DFT results

[HSE06-D3(BJ)//r2SCAN+rVV10] otherwise H-terminated Si(001)-(2×1) with rebonded SB steps, reaction BH3(g) → BH2* + H* (dissociative adsorption) at two neighbouring rebonded atoms at a step's foot (bare Si and bare Si), slab model with a 4.73 nm² lateral cell (remark: not checked against measurements): reaction energy (from the separated reactants to the product) = -2.45 eV
[r2SCAN+rVV10] native oxide of tungsten, modeled as amorphous WO₃ with 4.1 OH per nm², reaction [C2H3O2]* + Hf(NMe2)4 → NMe2* + [C2H3O2]Hf(NMe2)3 (Hf(NMe2)4 = tetrakis(dimethylamido)hafnium) at a full inhibitor layer of acetic acid (bound by AcOH + OH* → C2H3O2* + H2O; 3.4 per nm²), less one molecule per cell,, 1.46 nm² of surface per supercell (remark: not checked against measurements; may be too low, as electrons probably enter the slab's coarsely sampled conduction band; one patch of a glass that a learned potential made): reaction energy (from the separated reactants to the adsorbed products) = -1.88 eV, reaction energy (from the separated reactants to the separated products) = -1.17 eV